Compound, Symmetry, Theory, Net magnetic moment [μB/atom], measured
NiMgBi2O6, "P21/c, No. 14", r2SCAN+U, 0.00, -
Ni3Pt, Cmcm, r2SCAN, 0.66, Ni0.75Pt0.25 (alloy): saturation moment per atom = 0.44 μB
copper hydroxide fluoride, "P21/c, No. 14", r2SCAN+rVV10, 0.00, -
MnNi3Y4O12, "P-1, No. 2", r2SCAN+U, 0.35, -
NpLiCs2I6, "R-3m, No. 166", r2SCAN+U, 0.40, -
Na3FePd2O6, P-1, r2SCAN+U, 0.00, -
AgFeLa2N, "P4/mmm, No. 123", r2SCAN, 0.00, -
SrCrAsO6, P312, r2SCAN+U, 0.11, -